Formula  Symmetry  Theory  Computed band gap Eg [eV]
CaPtO3  Cmcm  vdW-DF2  1.1